crystal, case, functional, energy of mixing from MnPtS4 and MnPtSe4 as such sheets [meV/atom]
MnPtSe2S2, 2D slab, MACE-MPA-0 (machine-learned potential), -7.347